Simulation summary

the (110) Y₂HfO₅ surface in Cmcm was studied in DFT (r2SCAN), where its ionization energy equals 5.84 eV.
the (010) ZnNiSi₂O₆ surface in C2/c was studied in DFT (r2SCAN), where its ionization energy equals 6.46 eV.
the (110) zinc-blende beryllium selenide surface was studied in DFT (r2SCAN), where its ionization energy equals 6.22 eV.
Within DFT (r2SCAN), a (001) slab of NbO(AsO₄) in P4/n is found to have an ionization energy of 9.30 eV.
A (110) slab of samarium pyrogermanate (Sm₂Ge₂O₇) in C2/m was studied in DFT (r2SCAN) (remark: 4f levels left out), where its ionization energy equals 6.46 eV.
Within r²SCAN+U, the (010) BaY₂NiO₅ surface in Immm is found to have an ionization energy of 5.53 eV.
As measured, In2O3 (Ia-3) has an ionisation energy of 8.15 eV. Within DFT (r2SCAN), a (100) slab of indium oxide (In₂O₃) in Pbcn is found to have an ionization energy of 5.97 eV.
The (001) surface of Ag2HgSiSe4 in I-42m was studied in r²SCAN+rVV10, where its ionization energy equals 5.14 eV.